Calculated properties

[LAK] SrCaTe2(110) surface [No. 123], 19.4 Å thick film: ionization potential (IP) = 4.79 eV
[WC] Cd2HgTe3 [No. 119], P(Te) defect (next to 4 Cd), 1 in every 15 substituted: calculated ε(lowest unoccupied) − ε(highest occupied) = 0.000 eV
[MACE-MPA-0+D3(BJ) (machine-learned potential)] HfGeO4 [I41/a], In substituting for Ge, 1 in 4: ΔE_sub = 2.31 eV
[HSE06@PBE] Zn6SeTe5 [No. 5]: calculated minimum direct band gap = 2.090 eV
[rev-vdW-DF2] HSnPO3 [Cc], sheet, 1 layer: calculated VBM–CBM gap = 4.04 eV
[PBE] TiVO4(100) surface [No. 119], 3.8 Å thick film: average nearest-neighbor distance ⟨d_NN⟩ = 1.818 Å, film thickness measured between the outermost atomic centers = 2.264 Å, minimum interatomic distance = 1.722 Å
[PBE+D3(BJ)] titanium disulfide [No. 164], 2D sheet, 2L: workfunction = 5.81 eV
[LDA] PtSTe [No. 164]: density of states within about 0.4 eV of the Fermi energy = 0.435 states/eV per atom
[PBEsol] magnesium silicide(111) surface [No. 225], 14.6 Å thick film: ionization potential (IP) = 3.33 eV
[PBEsol] YGaAl6N8 [Pm], neutral N vacancy (site 7 of 8), 32-atom cell: average nearest-neighbor outward relaxation at the defect site = -0.052 Å, maximum host-atom displacement = 0.105 Å
[r2SCAN] In4Ga3P6As [No. 8]: cell parameter a = 17.72 Å, lattice constant b = 4.054 Å, c = 9.944 Å
[PBE] Ni3In2Bi2(001) surface [No. 12], 10.4 Å thick film: average nearest-neighbor distance ⟨d_NN⟩ = 2.601 Å, film thickness measured between the outermost atomic centers = 8.923 Å, minimum interatomic distance = 2.485 Å
[WC] Pt2Mo-type VNi2(001) surface, 18.8 Å thick film (remark: doubtful: it includes the strain energy of another functional's geometry): surface energy σ = 3.04 J/m²
[r2SCAN] CoAgCu(11-20) surface [No. 156], 5.3 Å thick film (remark: not the ground state): magnetic moment per atom = 0.62 Bohr magnetons per atom
[PBE] ZnAuGe2 [No. 31]: formation energy from the elements = 0.11 eV per atom
[PBE] titanium(001) surface [No. 225], 8.2 Å thick film: density of states within about 0.2 eV of the Fermi energy = 1.695 states/eV per atom